DFT results

Formula & Space group & Method & Remark & Result \\
\hline
TlCoCl4 & P-1 & r²SCAN+U+rVV10 & - & abs(m_spin) on Co (SOC) 2.83 Bohr magnetons; abs(m_spin) on Cl (SOC) 0.16 Bohr magnetons \\
Al3CrO6 & R3 & r²SCAN+U & - & bulk-to-shear modulus ratio 1.64; longitudinal elastic wave velocity (vl) 10.2 km s⁻¹; transverse wave speed cT 5.94 km s⁻¹; mean sound speed 6.59 km s⁻¹; Debye temperature (ΘD) 950 K; glass limit of κ_lat 2.9 W m⁻¹ K⁻¹ \\
Li4SiSe4 & Cmcm & r²SCAN shifted to the HSE06 gap & - & refractive index for 589 nm light polarised parallel to the a-axis 2.26; refractive index along the b axis at 589 nm 2.21; nc(589 nm) 2.24 \\
Sr2RuPtIn4 & Amm2 & r²SCAN & - & imaginary dielectric function ε2 (interband only) at 0.5 eV 57; imaginary dielectric function ε2 (interband only) at 0.75 eV 35; imaginary dielectric function ε2 (interband only) at 1 eV 28; imaginary dielectric function ε2 (interband only) at 1.25 eV 26; imaginary dielectric function ε2 (interband only) at 1.5 eV 18; imaginary dielectric function ε2 (interband only) at 2 eV 14 \\
Cu3Al & Pmmm & r²SCAN & - & Cu–Cu nearest-neighbor distance 2.52 Å; shortest Cu–Al bond length 2.54 Å \\
TlRa2LaCu2O7 & Pmm2 & r²SCAN+U & - & energy above the ground-state hull 0.0 meV atom⁻¹; ρ_calc 8.42 g/cm^3; ΔEf with SOC -2.033 eV/atom \\
K3Sm2ErS6 & C2/m & r²SCAN+rVV10 & - & enthalpy of formation -2.18 eV/atom \\
BaSr2O3 & Immm & r²SCAN & - & barium 5p occupation number per atom 5.9; band center ε_5p − E_VBM of occupied Ba states -10.83 eV; oxygen 2p occupation number per atom 5.4; band center ε_2p − E_VBM of occupied O states -1.06 eV \\
ZrTiPt & Imma & r²SCAN & metallic, and in good metals electrons carry most of the heat & κel at 300 K from the Wiedemann–Franz relation 13 W m⁻¹ K⁻¹; bulk-to-shear modulus ratio 2.08; longitudinal elastic wave velocity (vl) 5.20 km s⁻¹; transverse wave speed cT 2.81 km s⁻¹; mean sound speed 3.14 km s⁻¹; Debye temperature (ΘD) 357 K; glass limit of κ_lat 0.88 W m⁻¹ K⁻¹ \\
Sc6BiSb2Te3 & C2/m & r²SCAN+rVV10 & - & computed band gap including spin-orbit coupling 0.00 eV \\
Ba2PtIn3 & Cm & r²SCAN & - & enthalpy of formation -0.69 eV/atom \\
K3Cu3Nb2S8 & C2/c & r²SCAN+rVV10 shifted to the HSE06 gap & - & optical absorption edge at 1 μm⁻¹ (direct transitions only) 3.07 eV; computed offset of the absorption onset above the band gap 0.22 eV; optical absorption edge at 10 μm⁻¹ (direct transitions only) 3.18 eV; direct absorption coefficient at 589 nm 0.00 per μm; ideal solar cell efficiency for a 0.5 μm thick absorber with direct absorption only 3.6 % \\